Calculated properties

formula  case  method  remark  effective activation Gibbs energy at 25 °C (maximum rise above the lowest preceding minimum, reactants included) [kJ/mol]  log10 of the Eyring rate constant per bond (s⁻¹) at 25 °C and 1 M etchant
the aqueous cleavage of the Si-O bond of Si(OSiH3)F2-OSiH3 (a cluster model of SiO2) by water (helped by H2PO4⁻)  3 further explicit waters, etchant at 1 mol/L, associative path  PBE0-D3(BJ)/SMD//B3LYP-D4  this method missed its lab check  44.8  4.9